{"formula": "gaseous ClCN⁻", "case": "doublet, anion of: cyanogen chloride", "xc": "ωB97X-D3(BJ)", "distance between the carbon and chlorine atoms [Å]": 2.346, "distance between the carbon and nitrogen atoms [Å]": 1.163, "angle subtended at C by Cl and N [deg]": 159}
{"formula": "bond-breaking step that turns adsorbed CH2NCCH into adsorbed CHCNCH plus hydrogen adatom on Al/Co-terminated CoAl(110)", "xc": "rev-vdW-DF2", "transition-state C–H bond length for the bond being broken [Å]": 1.55, "modulus of the imaginary harmonic frequency of the transition structure on a rigid slab [1/cm]": 734, "transition-state net Bader charge of the adsorbate [e]": -1.76, "zero-point energy correction to the forward activation energy [eV]": -0.15}
{"formula": "fragmentation of surface-bound Mo(CO)3 into surface-bound Mo(CO)2 and CO on the (001) face of beta-Mo2N terminated by molybdenum and nitrogen", "xc": "harmonic transition-state theory on r2SCAN+rVV10//rev-vdW-DF2", "remark": "the same calculation in rev-vdW-DF2 missed its lab check on barriers; the saddle has no imaginary mode on a rigid slab", "200 °C forward rate constant, log10(k/s⁻¹)": 10.2, "300 °C forward rate constant, log10(k/s⁻¹)": 10.6, "400 °C forward rate constant, log10(k/s⁻¹)": 11.0}
{"formula": "Si0.5Ge0.5(100)-p(2×2) (bare surface, buckled dimers)", "case": "B2H6 adsorbed, surface cell area 1.22 nm², p = 10 Pa", "xc": "transition-state theory on HSE06-D3(BJ)//r2SCAN+rVV10", "remark": "not checked against measurements; one random arrangement of the alloy", "log10(θ) at adsorption-desorption equilibrium for the intact molecule, 250 °C, reactions ignored": -6.7}
{"formula": "Si substituting for one Al atom at a depth of 4.0 Å in Al-terminated Al3Ti(110)", "xc": "BEEF-vdW on rescaled rev-vdW-DF2 geometries", "remark": "the same calculation in rev-vdW-DF2 missed its lab check on pure metals", "ΔE_sub (Si from Si(s), Al to Al(s)) [eV]": -0.27}
{"formula": "a-GaZnO (Ga:Zn = 1:1)", "case": "Ga atom (bonded to 4 O at 1.81 to 1.89 Å) (the higher in coupling of 2 such), pristine, quenched model 1", "xc": "LAK on r2SCAN geometries", "remark": "such values missed their lab check; a learned potential made the glass", "C_Q(⁷¹Ga) [MHz]": 18.9}
{"formula": "rutile-structured TiO2 with Nd-for-Ti and F-for-O substitutions (1 and 1, respectively, per 8-f.u. supercell)", "case": "most stable of the configurations tested, unstressed, P1 space group", "xc": "DD-PBE0 on r2SCAN+rVV10 geometries", "remark": "not checked against measurements; the rutile cell is partly reconstructed; 4f levels left out", "calculated energy gap [eV]": 4.2}
{"formula": "interstitial F in amorphous In-Zn-O with an In/Zn atomic ratio of 1/2", "case": "fluoride site in the -1 state, F bound to 3 Zn (1.88, 2.26, 2.30 Å), E_F at the CB edge, vs. ½F2", "xc": "DFT (r2SCAN)", "remark": "a learned potential made the glass; not checked against measurements; one site in one model", "energy of formation for charge state -1 [eV]": -2.53}
{"formula": "a-HfO2 slab with 6.7 surface OH per nm²", "case": "HfCl4 adsorbed on a full inhibitor layer of butylphosphonic acid (bound by BuPO3H2 + OH* → PC4H10O3* + H2O; 3.3 per nm²), surface cell area 1.19 nm², p = 10 Pa", "xc": "transition-state theory on r2SCAN+rVV10", "remark": "not checked against measurements; it binds more strongly between the inhibitors; one patch of a glass that a learned potential made; rates may be too high at low temperature; with estimated vibrations", "log10(θ) at adsorption-desorption equilibrium for the intact molecule, 250 °C, reactions ignored": -1.5}
{"formula": "BN", "sg": "F-43m", "case": "interstitial Ni, charge +2, 2 unpaired electrons, no free-carrier scattering", "xc": "r2SCAN + T-matrix and Boltzmann transport", "remark": "this method missed its lab check on dopants that give free carriers; the defect's scattering is probably a little low; leaves out scattering by the defect's spin or reorientation; rough, as a distortion around the defect is nearly unstable", "critical defect density n_c for a 10% loss of lattice thermal conductivity (LTC) at 300 K [cm^-3]": 1.8e+18, "critical defect density n_c for a 50% loss of lattice thermal conductivity (LTC) at 300 K [cm^-3]": 3e+19}
{"formula": "Pca2_1 Hf0.5Zr0.5O2 (100) slab in vacuum (6 cation layers)", "case": "polar axis c, Hf and Zr in alternate planes, 1×2 cell, bare, doped with 1 Ti for Hf per 51 Å² cell, dopants in the middle layers", "xc": "r2SCAN+rVV10", "remark": "not checked against measurements; the doped film is only metastable; its sign can depend on which middle layer the dopants took", "change with doping in E_vac(high) − E_vac(low), with high and low denoting the faces as ranked before doping [eV]": -0.01}
{"formula": "clean Mo(110) vs. amorphous SiO2 with 4.1 OH/nm²", "case": "initial uptake of bis(cyclopentadienyl)dihydridomolybdenum after the inhibitor aniline (100 Pa; a full layer wherever it stays), precursor pressure at the surface 10 Pa", "xc": "transition-state theory on optB88-vdW//r2SCAN+rVV10 (no better than guessing on published processes)", "remark": "r2SCAN+rVV10 missed its lab check on sticking probabilities; first steps on ideal surfaces, not a film's selectivity; one patch of a glass that a learned potential made; the slab has a lower form; this approach missed its lab check on selectivity; uptake on Mo(110) is rough; uptake on SiO2 may be too high", "log10 of the uptake rate ratio of Mo(110) to SiO2 at 350 °C": -12.6}
{"formula": "Sc substituting for Al at the asymmetric 35.4° grain boundary (1 -4 1)/(-11 -4 5) (Σ27) in L12 Al3Sc", "case": "lowest-energy candidate structure, antisites per unit area: 0.94 nm⁻²", "xc": "PBEsol + Landauer transport", "remark": "the same calculation in r2SCAN missed its lab check on pure metals' clean boundaries", "resistance-area product [fΩ m²]": 1.77, "average reflection probability R for electrons incident from the (1 -4 1) grain [%]": 50.9, "average reflection probability R for electrons incident from the (-11 -4 5) grain [%]": 49.9, "area-normalised Landauer conductance, G/A [×10¹⁵ S/m²]": 0.2844}
{"formula": "reaction Ni(acac)* + O* → Ni(CH3C(O)CHC(CH2)O)* + OH* on Ni(111)", "case": "acac: acetylacetonate", "xc": "harmonic transition-state theory on RPBE//rev-vdW-DF2", "remark": "the barrier may be too low, as DFT didn't follow the whole path", "log10 of the forward reaction rate per site in s⁻¹ at unit coverages and 200 °C": -3.3, "log10 of the forward reaction rate per site in s⁻¹ at unit coverages and 300 °C": -0.7, "log10 of the forward reaction rate per site in s⁻¹ at unit coverages and 400 °C": 1.1, "log10(k_rev/s⁻¹) at 300 °C, per site at unit coverages": 6.5}
{"formula": "bare Mo(110)", "case": "reaction Mo(NMe2)4 → Mo(NMe2)3* + NMe2* (Mo(NMe2)4 = tetrakis(dimethylamido)molybdenum) at a full inhibitor layer of aniline (bound by aniline → C6H6N* + ½ H2; 2.6 per nm²), less one molecule per cell,, 1.54 nm² cell", "xc": "r2SCAN+rVV10", "remark": "an unconfirmed saddle", "Bader partial charge on the reacting N atom in the transition-state structure [e]": -1.18}
{"formula": "WN", "sg": "Pm-3m", "case": "copper dopant on a nitrogen site (Cu_{N})", "xc": "DFT (r2SCAN)", "remark": "not checked against measurements", "dissolution energy of Cu with bulk Cu and N2 as reference states [eV]": 3.40}
{"formula": "a-SiO2 slab with 4.1 surface OH per nm²", "case": "reaction O-H* + Hf(MeCp)2Me2 → O-Hf(MeCp)2Me* + CH4 (Hf(MeCp)2Me2 = dimethylbis(methylcyclopentadienyl)hafnium) at a full inhibitor layer of acetic acid (bound by AcOH + OH* → C2H3O2* + H2O; 3.4 per nm²), surface cell area 1.45 nm², p = 10 Pa", "xc": "transition-state theory on rev-vdW-DF2//r2SCAN+rVV10", "remark": "not checked against measurements; a spectator ligand has slipped on or left its metal; one patch of a glass that a learned potential made; the slab has a lower form; with estimated vibrations", "log10 of the net rate per site in s⁻¹ at 150 °C, for this reaction in the absence of competing ones": -12.1, "log10 of the net rate per site in s⁻¹ at 250 °C, for this reaction in the absence of competing ones": -10.2, "log10 of the net rate per site in s⁻¹ at 350 °C, for this reaction in the absence of competing ones": -8.9}
{"formula": "Ru(0001) with 8.9 F per nm² on its terrace", "case": "etch step *RuF4 + *F → RuF5(g) (the Ru is an adatom, and takes F from the terrace), 1.01 nm² cell", "xc": "RPBE//r2SCAN+rVV10", "remark": "not checked against measurements; the open-shell product is less sure", "largest cumulative energy rise from any state to a later one on the reaction and desorption pathway [eV]": 1.17}
{"formula": "amorphous AlN network", "case": "reaction Al-N + H2O → Al-OH + H-N of one molecule with one Al-N bond, one typical bond, r = 1.87 Å, θ(Al–N–Al) = 110°/114° to it, nearest neighbors of attacked Al: 4 N, of leaving N: 3 Al", "xc": "rev-vdW-DF2 on r2SCAN+rVV10 geometries", "remark": "the same calculation in r2SCAN+rVV10 missed its lab check on reaction energies; a learned potential made the glass; other bonds change too; the search is unsure in glasses with a metal; the molecule falls apart with no barrier; the attacked bond doesn't fully break", "ΔE_rxn (vs. free molecule + empty glass, negative = favourable) [eV]": 0.30}
{"formula": "monoclinic (P21/c) HfO2 with Al on 6.25% of the cation sites, Y on 6.25% of the cation sites and compensating vacancies on 3.12% of the O sites", "case": "stress-free, one quasi-random Hf28Al2Y2O62 cell", "xc": "r2SCAN+rVV10", "mean Born dynamical charge of Al [e]": 3.29, "mean Born dynamical charge of Hf [e]": 5.05, "mean Born dynamical charge of Y [e]": 3.89, "mean Born dynamical charge of O [e]": -2.51}
{"formula": "bare α-Al2O3(0001)", "case": "F atom (in F5Mo; bonded to Mo, and to Al of the surface; one of 3 alike) of the adsorbed product of the step MoF6 → MoF5* + F*, coverage 0.73 per nm²", "xc": "PBEsol ΔSCF on r2SCAN+rVV10 geometries", "remark": "its lab check passed, but had no case like this; the product may have lower forms; less sure, as electrons probably drifted into a level that the hole pulls down", "F 1s XPS peak position on a binding-energy scale zeroed at the adsorbate-free surface's vacuum level and calibrated with one measured line [eV]": 690.86}
{"formula": "c-Si", "case": "iron–indium complex (Fe_{i}–In_{Si}), charge 0, spin 3/2, about C2v symmetry, nucleus: Si with 4 Si at 2.34 to 2.41 Å and 1 Fe at 2.78 Å, 2.78 Å from the atom with the most spin, mean of 4 alike", "xc": "PBEsol on HSE06 geometries", "remark": "the isotropic part lacks core polarization", "²⁹Si Fermi contact term [MHz]": -5.07, "²⁹Si anisotropic HFCC A_aniso (A∥ = A_iso + 2A_aniso) [MHz]": 0.65}
{"formula": "a-Ta2O5 slab with 4.7 surface OH per nm²", "case": "MoOCl4 adsorbed, 1.27 nm² of surface per supercell", "xc": "transition-state theory on HSE06-D3(BJ)//r2SCAN+rVV10", "remark": "not checked against measurements; includes a surface proton's move; one patch of a glass that a learned potential made; the slab has a lower form", "Arrhenius parameter E_a of molecular desorption at 250 °C [eV]": 1.72, "common logarithm of k_des in s⁻¹ for the molecularly adsorbed species leaving intact at 150 °C": -3.2, "common logarithm of k_des in s⁻¹ for the molecularly adsorbed species leaving intact at 250 °C": 0.8, "common logarithm of k_des in s⁻¹ for the molecularly adsorbed species leaving intact at 350 °C": 3.4, "common logarithm of k_des in s⁻¹ for the molecularly adsorbed species leaving intact at 450 °C": 5.3}
{"formula": "a-TiO2 slab with 4.1 surface OH per nm²", "case": "dicarbonyl(cyclopentadienyl)(ethyl)ruthenium adsorbed, surface cell area 1.46 nm², p = 10 Pa", "xc": "transition-state theory on HSE06-D3(BJ)//r2SCAN+rVV10", "remark": "not checked against measurements; one patch of a glass that a learned potential made", "log10(θ) at adsorption-desorption equilibrium for the intact molecule, 250 °C, reactions ignored": -3.6}